Crystal, Space group, Case, Functional, Remark, Result
reaction Ru(dmbd)(CO)3(g) + 3 [Al(N(CH3)2)3]2(g) → RuAl6(s) + dmbd(g) + 9 HN(CH3)2(g) + 9 CH3NCH2(g) + 3 CO(g), -, "dmbd: 2,3-dimethylbutadiene", rev-vdW-DF2, "this method missed its lab check, putting depositions too far uphill", reaction energy (electronic) 21.48 eV; Gibbs free energy change at 200 °C for gaseous reactants and products each at 1 bar 5.81 eV; Gibbs free energy change at 300 °C for gaseous reactants and products each at 1 bar 2.82 eV; Gibbs free energy change at 400 °C for gaseous reactants and products each at 1 bar -0.16 eV
H_i close to the Si(001)–Si4O5N2 boundary, -, "0.9 Å from interface 2 into the Si, q = +1: bonded to 1 N, q = -1: bonded to 1 Si", HSE, one site in one model; its depth differs with its charge; this method missed its lab check, "Hubbard U of the defect level, U_eff, with q = 0 as the middle charge state -0.67 eV"
clean Ru(0001) surface, -, "surface Ru atom (bonded to H and 9 Ru, and to C of the adsorbate; level with the adsorbate-free surface's top heavy atom; one of 2 alike) beside intact adsorbed Ta(NMe2)5, adsorbed at an areal density of 0.99/nm²", PBEsol ΔSCF on r2SCAN+rVV10 geometries, "its lab check passed, but had no case like this; at best metastable, as a reacted form is lower", BE(Ru 3d5/2) relative to the Fermi edge with single-line experimental calibration 279.74 eV; Ru 3d5/2 BE shift from the substrate signal -0.26 eV
bare monoclinic HfO2(-111) substrate, -, "ordered monolayer of the thiol C11H22S (R-SH → RS* + H*, R = undec-10-enyl, H* on a surface anion), 4.58 molecules/nm², 2 per cell", r2SCAN+rVV10 on rev-vdW-DF2 geometries, "this kind of calculation missed its lab check; such changes were mostly too negative; protons moved, so the layer isn't quite the equation's product", coating-induced vacuum level shift without band bending -0.41 eV
Si36N22C28H54 model of a-SiCN:H at 39 at% H, -, "reaction Si-N + H2O → Si-OH + H-N of one molecule with one Si-N bond, at one 1.77 Å bond picked for a low transition state, with the attacked Si bonded to 2 N and 2 C, and the leaving N to 1 H and 2 Si at angles of 116° and 118° to the bond, at the transition state", r2SCAN+rVV10, the glass is a bond-switching model; leaves out any barrier to the bond's final parting, wavenumber of the imaginary mode with the remaining glass immobilised 993 1/cm; Si–N distance for the scissile bond (attacked to departing atom) 1.92 Å; distance of the molecule's oxygen atom from the attacked silicon atom 1.97 Å; O(molecule)–H(transferred) distance 1.18 Å; internuclear distance r from the migrating H to the leaving-group N 1.33 Å
amorphous SiO2 with 4.1 OH/nm², -, "reaction O-H* + SiMe3(NMe2) → O-SiMe3* + HNMe2 (first ligand exchange), slab model with a 1.45 nm² lateral cell", r2SCAN+rVV10, one patch of a glass that a learned potential made; the saddle covers only a later part of the step, "d(H–N) at the TS (bond formed) 1.02 Å; d(Si–O) at the TS (bond formed) 1.93 Å; R(O-H) in the transition-state geometry, bond broken 2.16 Å; R(Si-N) in the transition-state geometry, bond broken 2.10 Å; lower limit of the transition-state imaginary frequency 81 1/cm"
electron-induced dipolar dissociation (DD) of an isolated Cu(PH3) molecule into [PH3]⁺ and Cu⁻, -, -, B2GP-PLYP-D3(BJ)//ωB97X-D3(BJ), not checked against measurements, 0 K thermochemical threshold energy 9.11 eV
loss of iodine from SiIOCH(CH2N(CH3)2)(CH3)* to form SiOCH(CH2N(CH3)2)(CH3)* and I* on the Si-terminated (111) facet of NiSi2, -, -, optB88-vdW//rev-vdW-DF2, "the same calculation in rev-vdW-DF2 missed its lab check; close to its periodic image, so may depend on the cell's size", reaction barrier measured from the adsorbed reactant 0.04 eV
Cu65C35 in the amorphous state, -, melt-quench model, r2SCAN on PBEsol geometries, some light atoms bonded to each other; not fully relaxed; a learned potential made the glass, approximate relative weight of Cu states in the projected DOS at EF 80 %; approximate relative weight of C states in the projected DOS at EF 20 %
single Ga dopant replacing a host atom 4.6 Å under the Mo(100) surface, -, -, BEEF-vdW on rescaled rev-vdW-DF2 geometries, "the same calculation in rev-vdW-DF2 missed its lab check on pure metals; run without spin, though it may be magnetic", "substitutional impurity formation energy (μ_Ga set by gaseous GaH3 minus 3/2 H2, μ_Mo by bulk solid Mo) -1.05 eV"
wurtzite gallium(III) nitride, #186, "complex formed by an yttrium-on-gallium substitution and a gallium monovacancy, lowest-energy state along the hop path", r²SCAN, a rival form or path lies close; not checked against measurements, "relaxation volume for q = -3, EF at the VBM 11.8 Å3; relaxation volume in charge state -3 with the Fermi level at the conduction band minimum -5.4 Å3"
gaseous Hacnac⁻, -, "doublet, anion of: 4-methylamino-3-penten-2-one", ωB97X-D3(BJ), more diffuse functions might bind the anion more; the ion is at best metastable, shortest C–H bond distance 1.097 Å; maximum C–H bond length 1.113 Å; r_min(C–C bond) 1.412 Å; maximum C-C bond length 1.526 Å; shortest C–N bond distance 1.424 Å; maximum C–N bond length 1.453 Å
"α-AlF3(01-12), 5c site", -, "reaction AlCl2* + F* + HCl(g) → AlCl3* + HF(g) at a top Al atom (originally bonded to 5 F), periodic surface cell, 1.92 nm² in area", rev-vdW-DF2//r2SCAN+rVV10, not checked against measurements; a state may be metastable, reaction energy ΔE for taking up the ligand 1.40 eV
Si0.5Ge0.5(001) slab with 2×1 reconstruction and H passivation of the remaining surface sites, -, "band of the antisymmetric Si-H stretch of SiH3 bonded to Si (4 modes per cell) at the reacting site after the step Si2H6(g) → SiH3* + SiH3* (at the two atoms of one dimer (bare Si and bare Si)), computational cell 2.5 nm² in area", GGA-PBEsol, the product may have lower forms, average length of the stretching bonds 1.501 Å
bare NiAl(110), -, "etch step NF3(g) → F (on 1 Al) + 2 F (each on 2 Al) + N (on 2 Al and 2 Ni) (NF3 breaking its N-F bond), 0.92 nm² cell", rev-vdW-DF2//r2SCAN+rVV10, not checked against measurements, "energy barrier from the adsorbed state 0.20 eV; transition-state energy vs. reactants at infinite separation 0.09 eV; transition-state energy relative to the final state, ETS − EFS 9.81 eV; effective barrier, defined as the largest rise from any state to a later state 0.20 eV"
"AlN(10-10), with one OH on each top Al and one H on each top N, after adsorbing 1.1 HCl per nm²", -, "removal of one surface atom as NH3(g), periodic surface cell, 0.93 nm² in area", rev-vdW-DF2//r2SCAN+rVV10, not checked against measurements; an upper bound; the starting surface has a lower form, "removal energy of the most easily removed site found, with surface species providing any ligands -0.34 eV"